Computed values

HSE06-D3(BJ)//r2SCAN+rVV10 with a CCSD(T) cluster correction predicts that the etch step (*O)SiF3 + CH3F(g) → *OCH3 + SiF4(g) (CH3F breaking the last Si-O back bond; once the site has reacted with 1 HF) on F-terminated α-quartz SiO₂(0001) (9.7 F/nm²) (1.44 nm² surface cell) (remark: not checked against measurements) has an adsorption energy before reaction (negative if bound) of -0.21 eV.
HSE06-D3(BJ)//r2SCAN+rVV10 with a ωB97M-V cluster correction gives the etch step (*N)2(*NH)SiF + H2O(g) → (*N)(*NH)SiF(OH) + *NH (H2O breaking the Si-N back bond (to *N)) on (0001) surface of β-Si₃N₄ terminated by F (6.0 nm⁻²) and NH (6.0 nm⁻²) (1.50 nm² surface cell) (remark: not checked against measurements) an adsorption energy before reaction (negative if bound) of -0.38 eV and a reaction energy (from the separated reactants to the product) of 0.73 eV.
ωB97M-V//r2SCAN+rVV10 predicts that the ligand transfer F* + AlCl(CH3)2 → Cl* + AlF(CH3)2, which hands Cl to a top Al atom (originally bonded to 6 F; already with 2 Cl in place of as many F) on 6-fold site of α-AlF₃(011̄2) (1.92 nm² surface cell) (remark: not checked against measurements) has an adsorption energy before reaction (negative if bound) of -2.23 eV.
rev-vdW-DF2//r2SCAN+rVV10 predicts that the reaction O-H* + HfCp(NMe2)3 → O-Hf(C5H5)(NMe2)2* + HNMe2 (first ligand exchange) on amorphous InGaZnO₄ surface with 6.9 OH groups per square nanometer (1.16 nm² supercell) (remark: not checked against measurements; one patch of a glass that a learned potential made) has an adsorption energy before reaction (negative if bound) of -2.23 eV, a reaction energy (from the separated reactants to the separated products) of -1.44 eV, a reaction energy (from the separated reactants to the separated products, at the best site found) of -2.25 eV, a reaction energy (from the separated reactants to the adsorbed products, before desorption) of -1.96 eV and a desorption energy of the gaseous product of 0.53 eV.